First-principles data

With HSE06, we obtain for H₆Na₃V (space group R-3, #148) (same cell size and shape as Na₃CrH₆) a total magnetic moment per atom of 0.20 μ_B/atom.
Calculations on Li2TiN2 (space group P-3m1) (+2.4% uniaxial strain along [1-100]) with PBEsol (remark: without LO-TO splitting) yield an ω_max(Γ) of 677 cm-1.
With r2SCAN, we obtain for Ge₃Si (space group R3m, #160) a unit-cell parameter a of 3.966 Å, a lattice constant c of 38.85 Å, a mass density of 4.630 g/cm^3, a ⟨dNN⟩ of 2.418 Å, a shortest Ge–neighbor distance in the first coordination shell of 2.398 Å and a longest Ge–X distance (X = first-shell neighbor) of 2.459 Å.
With PET-OMat-S (machine-learned potential), we obtain for TaSi2C3 (space group P3m1) an E_f of -0.02 eV per atom.
With PBEsol0, we obtain for Ag₂PbS₂Se₂Si (space group C2, #5) a theoretical direct band gap of 2.451 eV.
Calculations on SrSiF6 (space group R-3) (on the lattice of CaSiF6) with r2SCAN yield a lowest zone-center optical phonon frequency (negative if imaginary) of 106.9 cm-1, a one-third of the trace of the high-frequency dielectric tensor of 1.950, a direction-averaged n(0) of 1.397 and a birefringence Δn (ne − no) of -0.003.
Calculations on Co₂PbSc (space group Fm-3m, #225) with r2SCAN yield a total magnetic moment per atom of 0.40 μ_B/atom.
Calculations on HfIn₂Ti₅ (space group Cmmm, #65) with r²SCAN+D3(BJ)-ATM yield an enthalpy of mixing ΔH_mix from the I4/mmm end members Ti₃In and Hf₃In of 27.78 meV atom⁻¹.
Calculations on Ga₂Hf₅N₂Zr (space group Amm2, #38) with HSE06 yield a DOS near EF (about ±0.2 eV) of 0.378 states/eV per atom.
With MACE-MPA-0 (machine-learned potential), we obtain for Au₅Nb (space group Cmmm, #65) (uniaxial strain ∥ [001]: -1.6%) (remark: doubtful: it relaxed to a cell whose proportions differ from the given one's by over 8%) an atomic volume of 18.1 Å³/atom.
Calculations on InGeS3 (space group P-31m) with LDA yield an atomic volume of 22.1 Å³/atom.
With LDA, we obtain for AsBi₃Nb₃Ta (space group Pmm2, #25) (remark: doubtful: it includes the strain energy of another functional's geometry) an E_f of 0.10 eV per atom.